First-principles data

At the HSE06 + spin-orbit coupling level, p-type carriers in ordered In₁.₅Ga₀.₅O₃ [Cmc2₁] shows a Seebeck coefficient at 600 K (doping 1e+18 per cm³) of 733 μV/K, a Seebeck coefficient at 600 K (doping 1e+19 per cm³) of 534 μV/K, a Seebeck coefficient at 600 K (doping 1e+20 per cm³) of 336 μV/K and a Seebeck coefficient at 600 K (doping 1e+21 per cm³) of 133 μV/K. At the HSE06 + spin-orbit coupling level, p-type carriers in ZnVO₃F [P2₁/m] shows a Seebeck coefficient at 600 K (doping 1e+18 per cm³) of 868 μV/K, a Seebeck coefficient at 600 K (doping 1e+19 per cm³) of 670 μV/K, a Seebeck coefficient at 600 K (doping 1e+20 per cm³) of 471 μV/K and a Seebeck coefficient at 600 K (doping 1e+21 per cm³) of 273 μV/K. At the r2SCAN + spin-orbit coupling level, electrons in Ba4Au2AsP [P2/m] (remark: The undoped crystal's own electrons and holes change the coefficient by 10 μV/K or more up to 10¹⁸ per cm³ at 600 K and up to 10¹⁹ at 900 K, and the second set's often at heavier doping and lower temperature too. Those values hang on the gap, and on giving electrons and holes the same relaxation time. r2SCAN usually makes a gap too narrow. HSE06 gives these bands a gap of 0.93 eV) shows a Seebeck coefficient at 600 K (doping 1e+18 per cm³) of -528 μV/K, a Seebeck coefficient at 600 K (doping 1e+19 per cm³) of -348 μV/K, a Seebeck coefficient at 600 K (doping 1e+20 per cm³) of -171 μV/K and a Seebeck coefficient at 600 K (doping 1e+21 per cm³) of -56 μV/K. According to r2SCAN + spin-orbit coupling, electrons in the conduction band of ordered Cd₀.₇₅Zn₀.₂₅O [Pmn2₁] (remark: The undoped crystal's own electrons and holes change the coefficient by 10 μV/K or more up to 10¹⁸ per cm³ at 600 K and up to 10¹⁹ at 900 K, and the second set's often at heavier doping and lower temperature too. Those values hang on the gap, and on giving electrons and holes the same relaxation time. r2SCAN usually makes a gap too narrow. HSE06 gives these bands a gap of 1.29 eV) has a Seebeck coefficient at 600 K (doping 1e+18 per cm³) of -190 μV/K, a Seebeck coefficient at 600 K (doping 1e+19 per cm³) of -126 μV/K and a Seebeck coefficient at 600 K (doping 1e+20 per cm³) of -50 μV/K.